First-principles data

ordered ZnS$_{0.5}$Se$_{0.25}$Te$_{0.25}$ [Amm2] by PBEsol+D3(BJ) → electron effective mass 0.13 electron masses
RbNaMg2P2 [P4mm] by r2SCAN+D4 → electron effective mass 0.24 electron masses
ordered Rb$_{0.5}$Li$_{0.5}$F [Cmcm] by BEEF-vdW → electron effective mass 0.58 electron masses
AgNbO$_4$Rb$_2$ [I$\bar{4}$] by r2SCAN+D3(BJ)-ATM → electron effective mass 0.71 electron masses